Q: What does r²SCAN give for the (11-20) surface of Hf2AsP (R3m) (10.9 Å film)?
A: The calculated electronic band gap is 0.00 eV.